Simulation summary

r2SCAN ΔSCF on HSE06 geometries gives an O atom (bonded to 2 Al at 1.84 to 2.14 Å, 1 Hf at 2.22 Å and 1 Zr at 2.32 Å; 2.2 Å from the defect's centre; 0.1 Å into the amorphous Al2O3 from the interface) at an O vacancy (charge +2; at the interface) in a stack of amorphous Al2O3 with an orthorhombic Hf0.5Zr0.5O2(100) overlayer (remark: atoms' shifts narrowly missed their lab check; one small model of the interface; the alloy is an ordered stand-in; includes this model's interface dipole) an O 1s BE shift with respect to the mean line of pristine o-Hf0.5Zr0.5O2 of 0.95 eV. DFT (PBEsol) gives tin atoms randomly occupying aluminum lattice sites in copper dialuminide in I4/mcm (6.2 per 100 lattice sites, or 9% of the Al sites) a mass density of 4.97 g cm⁻³ and a ΔV/V_0 vs. the defect-free crystal with equal site count (uncertainty ≥ 0.5 percentage points) of 3.5 %. r2SCAN on HSE06 geometries gives Zr on Al's site next to interstitial H in wurtzite AlN in P63mc (charge +1, spin 1/2, about Cs symmetry, nucleus: Al with 4 N at 1.88 to 1.90 Å, 4.06 Å from the atom with the most spin) (remark: this charge is never the stable one) an aluminum-27 nuclear quadrupole coupling eQV_zz/h of 2.87 MHz and a Voronoi spin population of the atom of 0.009 electrons. r2SCAN ΔSCF on r2SCAN+rVV10 geometries gives an O atom (bonded to Mo) of intact adsorbed MoO2Cl2 on Pt(111) (clean surface) (coverage 0.94 per nm²) (remark: not checked against measurements; partly dissociated, with a bond stretched by over 18%) a ΔBE(O 1s) vs. O bonded to Mo in MoO2Cl2(g) (adsorbate-free surface work function Φ added) of -3.08 eV, an O 1s BE shift, initial-state part (adsorbate-free surface WF added, reference: O bonded to Mo in gas-phase MoO2Cl2) of -0.18 eV and an electronic relaxation part of the work-function-corrected oxygen 1s XPS shift vs. O attached to Mo in MoO2Cl2 vapour (Φ of the adsorbate-free surface added) of -2.90 eV. rev-vdW-DF2 gives the band of the symmetric Ru-N stretch of N bonded to two C and two Ru (mixed with the motion of the slab's own bonds; skeletal bend at N bonded to two C and two Ru; one mode per cell) at the reacting site after the step Ti(NMe2)4 → Ti(NMe2)3* + NMe2* on Ru(0001) surface with a (2×2) overlayer of O in hcp hollows at 0.25 ML coverage (1.0 nm² cell) (remark: not checked against measurements; the product may have lower forms) a per-cell infrared absorption intensity for light polarized normal to the surface of 0.4 km/mol. DFT (PBEsol) gives an atomic Si adsorbate on the (111)-oriented surface of copper in Fm-3m (unreconstructed, with the B step (close-packed, with a triangular microfacet), on the vicinal (332) surface with terraces 11.7 Å wide, one Si per 7.6 Å of step, with Si at the step, in an fcc hollow, bonded to 1 Cu of the terrace and 2 Cu of the step's edge) (remark: not checked against measurements; on a coarse k-mesh; may be a saddle) an energy relative to the most stable step site of 1.03 eV. hybrid DFT (HSE06) predicts that Rh(Y) in rhombohedral yttrium oxyfluoride in R-3m has a Rh–O nearest-neighbour bond length for charge -3 of 2.10 Å, a rhodium displacement from the lattice site in the -3 charge state of 1.17 Å, a Rh–O nearest-neighbour bond length for charge -4 of 2.06 Å and a rhodium displacement from the lattice site in the -4 charge state of 1.22 Å. TASK gives N on O's site with added H near the interface of amorphous SiO2 on amorphous InGaZnO4 (model 2) (3.5 Å into the amorphous InGaZnO4 from interface 2) (remark: one site in one model; one charge is only metastable; the glass itself may hold the carrier; the passivant doesn't stay bonded at the defect; includes a wider rearrangement of the stack; an unsure charge correction; its depth differs with its charge; the same calculation in HSE06 missed its lab check) a (+6/+4) charge transition level above the a-InGaZnO4 VBM of -0.01 eV and a (+5/+4) charge transition level above the a-InGaZnO4 VBM of -0.43 eV.